First-principles data

RbNa4SnSb in R3m was studied in DFT-r2SCAN, where its magnetic moment equals 0.00 μB per atom.
Within DFT-r2SCAN, AuRbTe<sub>4</sub>Y<sub>2</sub> in Cmcm is found to have a magnetic moment of 0.00 μB per atom.
Within DFT-PBEsol, PtSiTh in P6<sub>3</sub>mc is found to have a magnetic moment of 0.00 μB per atom.
Within DFT-PBEsol, F<sub>3</sub>Pb in R-3 is found to have a magnetic moment of 0.00 μB per atom.
Within r2SCAN+rVV10, GeLaNaSe<sub>4</sub> in Ama2 is found to have a magnetic moment of 0.00 μB per atom.
Within r2SCAN+rVV10, HgNa<sub>2</sub>Pb in Fm-3m is found to have a magnetic moment of 0.00 μB per atom.
θ-CuAl2 in I4/mcm was studied in r2SCAN+rVV10, where its magnetic moment equals 0.00 μB per atom.
CsO<sub>10</sub>Sn<sub>2</sub>Ta<sub>3</sub> in Amm2 was studied in DFT-PBE, where its magnetic moment equals 0.00 μB per atom.
Li<sub>2</sub>CaSiO<sub>4</sub> (lithium calcium silicate) in I-42m was studied in r2SCAN+rVV10, where its magnetic moment equals 0.00 μB per atom.
Within DFT-r2SCAN, C<sub>4</sub>Ca<sub>2</sub>LiSc in Immm is found to have a magnetic moment of 0.00 μB per atom.
Within r2SCAN+rVV10, O<sub>3</sub>SnTh in P4/nmm is found to have a magnetic moment of 0.00 μB per atom.
CdH<sub>6</sub>RuSr in F-43m was studied in DFT-r2SCAN, where its magnetic moment equals 0.00 μB per atom.
Within DFT-r2SCAN, AgHf<sub>2</sub>Nb<sub>5</sub> in P4/mmm is found to have a magnetic moment of 0.00 μB per atom.
HgMoO<sub>6</sub>Sr<sub>2</sub> in P2<sub>1</sub>/c was studied in DFT-r2SCAN, where its magnetic moment equals 0.00 μB per atom.
HfNb4Mo in P-3m1 was studied in DFT-r2SCAN, where its magnetic moment equals 0.00 μB per atom.
Within r2SCAN+rVV10, CsIBr2 in Pnma is found to have a magnetic moment of 0.00 μB per atom.
I<sub>2</sub>IrY<sub>2</sub> in P6<sub>3</sub>/mmc was studied in r2SCAN+rVV10, where its magnetic moment equals 0.00 μB per atom.
Within DFT-r2SCAN, NiIrBe3 in I4mm is found to have a magnetic moment of 0.00 μB per atom.
B2 MgPd was studied in DFT-r2SCAN, where its magnetic moment equals 0.00 μB per atom.
Within DFT-PBE, SnTa2Se4 in R3m is found to have a magnetic moment of 0.00 μB per atom.
Be<sub>4</sub>Cu in P-3m1 was studied in DFT-r2SCAN, where its magnetic moment equals 0.00 μB per atom.
Al<sub>2</sub>C<sub>2</sub>Sc in P-3m1 was studied in DFT-r2SCAN, where its magnetic moment equals 0.00 μB per atom.
Within r2SCAN+rVV10, TlNdO2 in Fd-3m (remark: 4f moments left out) is found to have a magnetic moment of 0.00 μB per atom.
BiF<sub>5</sub>Tl<sub>2</sub> in Fmm2 was studied in vdW-DF-cx, where its magnetic moment equals 0.00 μB per atom.